At the PBE level, a (0 1 0)-oriented surface of W3Nb [Cmmm] (9.0 Å film) (remark: doubtful: it includes the strain energy of another functional's geometry) shows a surface energy of 3.04 J/m2. At the MEAM (force field) level, the (110) surface of CoNiAl2 [P4/mmm] (5.9 Å film) shows a surface energy of 1.49 J/m2. At the PBEsol level, a (0 0 1)-oriented surface of B1 PbS (8.8 Å film) shows a surface energy of 0.31 J/m2. According to PET-OMAD-S (machine-learned potential), a (1 1 0)-oriented surface of chalcopyrite AlCuTe2 (6.5 Å film) has a surface energy of 0.32 J/m2. According to PBEsol, the (11-20) surface of MgCd4Se3Te2 [R3m] (8.8 Å film) has a surface energy of 0.30 J/m2. According to MACE-MPA-0 (machine-learned potential), a (1 1 0)-oriented surface of zinc-blende ZnS (7.6 Å film) has a surface energy of 0.44 J/m2. At the PBE level, a (1 0 0)-oriented surface of Sn2CdO3 [C2/m] (4.6 Å film) shows a surface energy of 0.57 J/m2. At the PBE level, a (11-20)-oriented surface of wurtzite InSb [P63mc] (9.4 Å film) shows a surface energy of 0.30 J/m2. According to MEAM (force field), the (100) surface of PtNi2 [Immm] (6.7 Å film) has a surface energy of 2.14 J/m2. At the PBEsol level, the (110) surface of chalcopyrite AgGaS2 [I-42d] (8.0 Å film) shows a surface energy of 0.44 J/m2. According to r2SCAN, the (001) surface of rock-salt BaS [Fm-3m] (9.6 Å film) has a surface energy of 0.37 J/m2. According to MEAM (force field), a (0 0 1)-oriented surface of Co2Fe3 [I4/mmm] (14.1 Å film) has a surface energy of 2.54 J/m2. According to EAM (force field), a (1 1 0)-oriented surface of Ni4PtFe5 [Pmmm] (6.3 Å film) has a surface energy of 1.77 J/m2. According to LDA, a (0 1 0)-oriented surface of VNbO5 [Cm] (9.3 Å film) (remark: doubtful: it includes the strain energy of another functional's geometry) has a surface energy of 0.87 J/m2. At the PBEsol level, a (1 1 0)-oriented surface of zinc-blende CdS [F-43m] (8.2 Å film) shows a surface energy of 0.42 J/m2. According to PW91, a (1 1 1)-oriented surface of PbF2 [Fm-3m] (13.8 Å film) (remark: doubtful: it includes the strain energy of another functional's geometry) has a surface energy of 0.20 J/m2. At the PBEsol level, a (1 1 0)-oriented surface of B2 RuHf [Pm-3m] (9.1 Å film) shows a surface energy of 2.55 J/m2. At the PBE level, a (1 0 0)-oriented surface of NiHfGe2 [Pmn21] (3.9 Å film) (remark: doubtful: it includes the strain energy of another functional's geometry) shows a surface energy of 1.08 J/m2. At the PBEsol level, a (1 0 0)-oriented surface of ordered CrAs0.5Sb0.5 [Pmn21] (7.3 Å film) shows a surface energy of 1.33 J/m2. At the PET-OMat-S (machine-learned potential) level, a (0 0 1)-oriented surface of rock-salt CsI (7.8 Å film) shows a surface energy of 0.06 J/m2. According to PBEsol, the (11-20) surface of GeSiCSn [P3m1] (7.4 Å film) has a surface energy of 0.90 J/m2. At the rev-vdW-DF2 level, a (1 0 0)-oriented surface of C54 TiGe2 [Fddd] (3.7 Å film) shows a surface energy of 1.51 J/m2. At the LDA level, a (1 0 0)-oriented surface of ZnCd4S3Se2 [Imm2] (8.2 Å film) shows a surface energy of 0.47 J/m2. According to PBE, a (0 1 0)-oriented surface of MnP-type PtSi (7.2 Å film) (remark: doubtful: it includes the strain energy of another functional's geometry) has a surface energy of 1.48 J/m2.